Simulation summary

formula  symmetry  case  functional  remark  result  observed
moganite (SiO2)  -  (001) slab, 10.3-Å-thick slab  SevenNet-0+D3(BJ) (machine-learned potential)  -  γ_surf 2.22 J/m²  SiO2 (amorphous): mean surface energy = 0.259 J/m² (296 K, surface enthalpy, dried precipitated silica gel, heat of solution calorimetry)
Sn3STe2  P-3m1  (10-10) slab, 3.7-Å-thick slab  GGA-PBEsol  -  workfunction 4.10 eV  -
FePtSi4  R-3m  (11-20) slab, 3.8-Å-thick slab  GGA-PBEsol  doubtful  DOS within ~0.2 eV of E_F 0.557 states/eV per atom  -
Sn2Ge2SeTe3  Pm  Bi-for-Sn substitution (BiSn) (8-fold site), 1 out of 8  r²SCAN  doubtful: it includes the strain energy of another functional's geometry  substitution energy E_sub 0.87 eV  -
TiRhCoAl  P4mm  (110) slab, 6.4-Å-thick slab  revPBE  doubtful: it includes the strain energy of another functional's geometry  γ_surf 1.67 J/m²  -
Al5As2Sb3  I-4m2  -  GGA-PBEsol  -  cell length a 4.229 Å; lattice constant c 29.81 Å; theoretical density 4.050 g/cm3; mean nearest-neighbour distance 2.562 Å; shortest interatomic distance 2.509 Å  -
GaAl  Aem2  (100) slab, 18.3-Å-thick slab  GGA-PBE  -  γ_surf 0.66 J/m²  -
Sc2YN3  I4/mmm  (110) slab, 4.6-Å-thick slab  GGA-PBEsol  -  γ_surf 1.12 J/m²  -
ZnBi  Pbca  -  PET-OMAD-S (machine-learned potential)  -  E_f 0.13 eV atom⁻¹  -
In3PAs2  I-4m2  (100) slab, 8.5-Å-thick slab  PET-OMat-S (machine-learned potential)  -  γ_surf 0.48 J/m²  -
B1 MgS  -  (001) slab, 12.9-Å-thick slab  GGA-PBE  -  CBM depth below vacuum 2.72 eV  -
Nb3Sb  P42/mmc  neutral Nb-on-Sb antisite, under -2.4% of biaxial strain in the (001) plane, 32-atom cell, Nb-rich  LDA  -  energy of formation 0.15 eV  -
KTlCl2  P-3m1  (10-10) slab, 7.5-Å-thick slab  GGA-PBEsol  -  mean nearest-neighbour distance 2.962 Å; slab thickness between the outermost nuclei 5.530 Å; shortest interatomic distance 2.924 Å  -
GeSb2S4  R3m  Se-for-S substitution (SeS) (site 2 of 4), 1 out of 16  LDA  -  substitution energy E_sub 0.07 eV  -
Sn3GeO8  Immm  neutral Ge-on-Sn antisite (site 2 of 2), 24-atom cell, from the pure elements  r²SCAN  doubtful  energy of formation 0.61 eV  -
HfO2  Pca21  (100) surface, 5.2 Å film  HSE06@PBE  doubtful: a label or description may not fit the structure that was computed  computed direct band gap 5.921 eV  bulk HfO2 (phase not stated): smallest direct gap = 5.9 eV
tetragonal LaC2  I4/mmm  neutral O in an interstitial position (O_i), periodic cell with 24 atoms  WC  -  DOS within ~0.4 eV of E_F 0.265 states/eV per atom  -
IrPtGeSi  Pmn21  (100) surface, 3.6 Å film  PW91  doubtful: it includes the strain energy of another functional's geometry  γ_surf 1.22 J/m²  -
AlGa3N4  P3m1  -  GFN1-xTB (tight binding)  -  volume 12.8 Å3/atom  -
PtPdTe4  P2_1/c  -  SevenNet-l3i5 (machine-learned potential)  -  bulk elastic modulus 81 GPa  -
CdI2-type NiTe2  -  neutral vacancy on the Te sublattice (VTe), periodic cell with 27 atoms  LDA  -  DOS within ~0.4 eV of E_F 0.565 states/eV per atom  -
WMoSeTe3  P3m1  -  GGA-PBEsol  doubtful: it includes the strain energy of another functional's geometry  E_f -0.21 eV atom⁻¹  -
Sn2SSe  -  2D form  GGA-PBE  -  ionisation energy 4.02 eV  -
3R-NbS2  R3m  2D form, 3-layer stack  optB88-vdW  -  DOS within ~0.2 eV of E_F 0.962 states/eV per atom  -